| Compound | Case | Method | Remark | Result |
|---|---|---|---|---|
| reaction Ti(CH3)Cl3* → TiCl3* + CH3* on Al-terminated γ-TiAl(110) precovered with 8.8 H per nm² | in-plane cell area 1.37 nm² | harmonic transition-state theory on optB88-vdW//rev-vdW-DF2 | the same calculation in rev-vdW-DF2 missed its lab check on clean surfaces' barriers; may be too fast, as any rise to the separated fragments isn't counted | lg(k_fwd/s⁻¹) at 200 °C 5.3; lg(k_fwd/s⁻¹) at 300 °C 6.8; lg(k_fwd/s⁻¹) at 400 °C 7.8; log10 of the probability of reaction per impinging gas molecule at 300 °C, provided the layer does not block it 0.0 |
| Si(100)-(2×1), with one OH and one H on each dimer, and every OH on the same side of the row | band of the bend of OH bonded to Si (2 modes per cell) at the reacting site before the step O-H* + MoO2Cl2 → O-MoO2Cl* + HCl, 1.2 nm² cell | PBEsol | not checked against measurements | infrared intensity per cell for polarization perpendicular to the surface 25 km/mol |
| V_Si defect near SiO2-covered Si(001) (model 3) | 2.1 Å from interface 1 into the Si, bonded to 4 Si atoms | HSE06 | one site in one model; the defect moves or rebonds away from this site; includes a wider rearrangement of the stack; its rebonding leaves an atom further out short of a bond; this method missed its lab check | E_t − E_v (+1/0), Si 0.46 eV; E_c − E(+1/0), Si 0.66 eV; (+1/0) charge transition level above the VBM of amorphous SiO2 3.88 eV; depth of the (+1/0) defect level below the conduction band edge of amorphous SiO2 3.59 eV; E_t − E_v (0/-1), Si 0.73 eV; E_c − E(0/-1), Si 0.39 eV |
| gaseous ClCO | name: chloroformyl radical | binary-encounter-Bethe (BEB) theory on G0W0 levels//ωB97X-D3(BJ) | not checked against measurements | position of the maximum in the electron ionisation cross-section 82 eV |